Task: estimate the PET-OMat-S (machine-learned potential) result for orthorhombic Fe$_2$MnNi (Pmmm).
Answer: heat of formation 0.02 eV per atom

Q: What does DFT-PBEsol give for trigonal ordered Ga$_{0.5}$Al$_{0.5}$P (P3m1) (remark: doubtful: it includes the strain energy of another functional's geometry)?
A: The heat of formation is -0.47 eV per atom.

Q: What does PET-MAD-S 1.6+D3(BJ) (machine-learned potential) give for monoclinic BiSb$_3$Te$_6$ (Pm)?
A: The heat of formation is -0.19 eV per atom.

When AlCu3 (phase not stated) is measured, the formation enthalpy is -16.8 kcal/mol (298 K).
Task: estimate the DFT (r2SCAN) result for monoclinic AlCu$_3$ (P2$_1$/m) (remark: doubtful: it includes the strain energy of another functional's geometry).
Answer: heat of formation -0.11 eV per atom

Q: What does PET-OMat-S (machine-learned potential) give for tetragonal Ga$_5$Mo$_2$ (P4/mbm)?
A: The heat of formation is -0.09 eV per atom.

Q: What does PBE+D3(BJ) give for TiVTe4 (P2/m)?
A: The heat of formation is -0.49 eV per atom.

Task: estimate the revTPSS result for monoclinic Cu$_2$In$_2$SSe$_3$ (C2) (remark: doubtful: it includes the strain energy of another functional's geometry).
Answer: heat of formation -0.34 eV per atom

Q: What does SevenNet-0 (machine-learned potential) give for IrPtSi2 (P21/m)?
A: The heat of formation is -0.71 eV per atom.

Task: estimate the DFT (r2SCAN) result for monoclinic Li$_2$N$_2$O$_3$S$_3$ (C2) (remark: doubtful: it includes the strain energy of another functional's geometry).
Answer: heat of formation -0.44 eV per atom

Q: What does DFT-PBEsol give for Si2P2S (Cmc21)?
A: The heat of formation is -0.27 eV per atom.

Q: What does DFT (LDA) give for monoclinic NbO$_8$TaVW (Pm)?
A: The heat of formation is -2.70 eV per atom.

Task: estimate the MACE-MPA-0 (machine-learned potential) result for NaCuO (I4/mmm).
Answer: heat of formation -1.10 eV per atom

As measured, IrO2 (P42/mnm) has a formation enthalpy of -242.7 kJ/mol (298.15 K).
Task: estimate the optB88-vdW result for rutile-type iridium(IV) oxide.
Answer: heat of formation -1.11 eV per atom

Task: estimate the SevenNet-l3i5 (machine-learned potential) result for trigonal O$_8$Si$_2$SnTi (P3m1).
Answer: heat of formation -2.44 eV per atom

Task: estimate the DFT-PBEsol result for defect chalcopyrite ZnGa2Te4 (I-4).
Answer: heat of formation -0.33 eV per atom

Q: What does MACE-MPA-0 (machine-learned potential) give for monoclinic Ge$_3$O$_8$Zr (P2/m)?
A: The heat of formation is -2.15 eV per atom.